| Crystal | Space group | System | Method | Remark | Result |
|---|---|---|---|---|---|
| zirconium oxide | P42/nmc | scandium-on-zirconium substitution (ScZr) | r²SCAN with HSE06 band edges | - | transition level above valence band (+1/-1) 1.39 eV; transition level below conduction band (+1/-1) 4.32 eV |
| Cs2Ni3S4 | P63/mmc | Cl on S's site, site 4e at 0 0 0.15 | r²SCAN+rVV10 with HSE06 band edges | further charges may be stable | transition level above valence band (+1/0) 1.05 eV; transition level below conduction band (+1/0) 1.33 eV; transition level above valence band (0/-1) 1.59 eV; transition level below conduction band (0/-1) 0.79 eV |
| dolomite-type BaTi(BO3)2 | R-3 | interstitial H | r²SCAN with HSE06 band edges | The perfect crystal gains by a distortion that a defect or a carrier set off in another calculation, so it is probably unstable at 0 K, and these numbers are for the undistorted form | transition level above valence band (+1/0) 3.24 eV; transition level below conduction band (+1/0) 1.00 eV |
| ferroelectric orthorhombic hafnium dioxide | - | magnesium–tantalum complex (MgHf–TaHf) | HSE06 hybrid DFT | some electrons of Mg_Hf–Ta_Hf(-6) may be the host's own; Mg_Hf–Ta_Hf(-6) may not be converged; some electrons of Mg_Hf–Ta_Hf(-7) may be the host's own; Mg_Hf–Ta_Hf(-7) may not be converged | transition level above valence band (-6/-7) 6.05 eV; transition level below conduction band (-6/-7) 0.03 eV |